Task: estimate the r2SCAN result for the (11-20) surface plane of HfZrCN (R3m, #160) (6.5 Å film).
Answer: work function 3.26 eV